First-principles data

DFT (r2SCAN) gives Ag$_8$SF$_6$ (R$\bar{3}$) a m$_e$* of 0.36 m_e.
DFT-PBEsol predicts that MgPdCuGa (F-43m) has a V/N of 14.3 Å³ per atom.
PET-OMAD-S (machine-learned potential) gives CsCl-type ScRh a modulus of rigidity (Hill average) of 50.32 GPa, an E$_{Hill}$ of 134.7 GPa, a c$_{11}$ of 193.7 GPa, a c$_{12}$ of 112.1 GPa, a c$_{44}$ of 57.92 GPa and a Poisson's ratio (Voigt–Reuss–Hill average) of 0.339.
hybrid DFT (HSE06) gives LaPdMnGe$_2$ (I$\bar{4}$m2) (at 10 gigapascals) a calculated energy band gap of 0.00 eV.